DFT results

Q: What does DFT-r2SCAN give for an O atom (bonded to 1 In, 1 Ga and 2 Zn; 3.76 Å from the defect) at an O vacancy holding one H (charge +1; as H on metal; the missing O was bonded to 1 Ga and 2 Zn; nearest metals Ga at 1.7 Å, Zn at 2.0 Å, Ga at 3.0 Å, Zn at 3.1 Å and Ga at 3.7 Å) in a-InGaZnO4 (low density, 5.53 g/cc) (remark: not checked against measurements; a learned potential made the glass; without the cell's charged background, about 0.2 eV higher per unit of positive charge; with the core hole its sign may differ)?
A: The initial-state contribution to the O 1s binding energy shift from the average over O atoms in the defect-free film is 0.22 eV and the initial-state contribution to the O 1s binding energy shift, referenced to the same atom with no defect present is 0.21 eV.